{"formula": "a Si dangling bond (backed by two Ge and one O) with added SH near the interface of HfO2/SiO2 on Si0.75Ge0.25(001) strained to Si", "case": "0.4 Å into the Si0.75Ge0.25 from interface 4, the lower (001) face of Si0.75Ge0.25 against SiO2", "xc": "r2SCAN meta-GGA", "remark": "one site in one model; this method missed its lab check", "equilibrium S-H bond length, charge state 0 [angstrom]": 1.345, "harmonic S-H stretching-mode wavenumber (q = 0) [cm^-1]": 2658, "anharmonic ν(S-H), q = 0 [cm^-1]": 2555, "harmonic S-D stretch wavenumber at charge state 0 [cm^-1]": 1909, "anharmonic S-D stretch wavenumber at charge state 0 [cm^-1]": 1856}